DFT results

vdW-DF-cx predicts that W2MoVS8 (Pmm2) has a volume of 17.4 Å³ per atom.

PET-OMat-S (machine-learned potential) predicts that rhombohedral CdZnSi2O6 (R3, #146) (+3% biaxial strain in the (0001) plane) has a volume of 11.1 Å³ per atom.